{"formula": "cesium strontium bromide CsSrBr3", "sg": "#62", "xc": "DFT-r2SCAN", "ρ [g/cm^3]": 3.72, "E_coh [eV/atom]": 3.59}
{"formula": "lithium zirconium phosphide LiZr3P4", "sg": "#221", "xc": "DFT-r2SCAN", "ρ [g/cm^3]": 4.56, "energy above the convex hull of competing phases [meV atom⁻¹]": 62, "E_coh [eV/atom]": 5.29, "electronic density of states at the Fermi level N(EF) [per eV per atom]": 0.28}
{"formula": "ScBr2F", "sg": "#71", "xc": "r2SCAN+rVV10", "ρ [g/cm^3]": 3.79, "energy above the convex hull of competing phases [meV atom⁻¹]": 0, "E_coh [eV/atom]": 4.75}
{"formula": "Ca3GeS4", "sg": "R3m", "xc": "r2SCAN+rVV10", "ρ [g/cm^3]": 2.94, "energy above the convex hull of competing phases [meV atom⁻¹]": 22, "E_coh [eV/atom]": 4.80}
{"formula": "sodium copper phosphide Na2CuP", "sg": "#63", "xc": "DFT-r2SCAN", "ρ [g/cm^3]": 3.01, "energy above the convex hull of competing phases [meV atom⁻¹]": -37, "E_coh [eV/atom]": 2.83}
{"formula": "iridium gallium germanide Ir2GaGe3", "sg": "#8", "xc": "DFT-r2SCAN", "ρ [g/cm^3]": 11.20, "E_coh [eV/atom]": 5.09, "electronic density of states at the Fermi level N(EF) [per eV per atom]": 0.272}
{"formula": "TiSeCl", "sg": "Pmmn", "xc": "rev-vdW-DF2", "ρ [g/cm^3]": 4.27, "energy above the convex hull of competing phases [meV atom⁻¹]": 37, "electronic density of states at the Fermi level N(EF) [per eV per atom]": 0.60}
{"formula": "DyBO3", "sg": "R-3c", "xc": "DFT-r2SCAN", "ρ [g/cm^3]": 6.20, "energy above the convex hull of competing phases [meV atom⁻¹]": 31, "experimental value": "DyBO3 (L-DyBO3 (vaterite-type, L-YBO3 structure)): density = 6.68 g/cm³"}
{"formula": "Ba4(O2)Br6", "sg": "#137", "xc": "r2SCAN+rVV10", "ρ [g/cm^3]": 4.38, "energy above the convex hull of competing phases [meV atom⁻¹]": 98, "E_coh [eV/atom]": 4.33}
{"formula": "thorium beryllium boride ThBe2B6", "sg": "#71", "xc": "DFT-r2SCAN", "ρ [g/cm^3]": 6.41, "E_coh [eV/atom]": 5.85, "electronic density of states at the Fermi level N(EF) [per eV per atom]": 0.192}
{"formula": "gallium aluminum fluoride GaAlF4", "sg": "#15", "xc": "r2SCAN+rVV10", "ρ [g/cm^3]": 3.91, "energy above the convex hull of competing phases [meV atom⁻¹]": 121, "E_coh [eV/atom]": 4.86}
{"formula": "Na2Zn(OH)4", "sg": "#14", "xc": "DFT-r2SCAN", "ρ [g/cm^3]": 2.85, "energy above the convex hull of competing phases [meV atom⁻¹]": -7, "E_coh [eV/atom]": 3.61}
{"formula": "Mn4Se3S", "sg": "#187", "xc": "r2SCAN+rVV10", "ρ [g/cm^3]": 5.41, "energy above the convex hull of competing phases [meV atom⁻¹]": 9, "E_coh [eV/atom]": 4.09}
{"formula": "Ni3ZnGa2 intermetallic", "sg": "#191", "xc": "DFT-r2SCAN", "ρ [g/cm^3]": 7.61, "energy above the convex hull of competing phases [meV atom⁻¹]": 66, "E_coh [eV/atom]": 3.81, "electronic density of states at the Fermi level N(EF) [per eV per atom]": 0.36}
{"formula": "AlGeSe", "sg": "#166", "xc": "r2SCAN+rVV10", "ρ [g/cm^3]": 4.08, "energy above the convex hull of competing phases [meV atom⁻¹]": 12, "E_coh [eV/atom]": 4.08}
{"formula": "ScTaO3F2", "sg": "#14", "case": "without spin polarization", "xc": "DFT-r2SCAN", "ρ [g/cm^3]": 5.67, "E_coh [eV/atom]": 6.79}